Calculated properties

Formula & Symmetry & Functional & Result \\
\hline
Pd7Co & Fm-3m & optB86b-vdW+SOC & magnetic moment 0.55 μB/atom \\
C1 Ge3 Si3 Sn1 & #160 & MACE-MPA-0 (machine-learned potential) & elastic constant C44 29.85 GPa; Poisson's ratio (Hill average) 0.305; Vickers hardness (empirical estimate) 5.337 GPa; longitudinal speed of sound in a polycrystal 5.340 km/s; transverse speed of sound in a polycrystal 2.831 km/s; elastic Debye temperature 344.9 K \\